Calculated properties

According to r2SCAN, Al at the [1-210](10-13) STGB in hcp Ru (tilt axis [1-210], boundary plane (10-13)) (one solute per 0.67 nm² of GB, occupying the Ru site that is most compressed) (remark: this method missed its lab check) has a segregation energy from substitutional solution in bulk ruthenium (negative when the solute is bound) of -0.32 eV.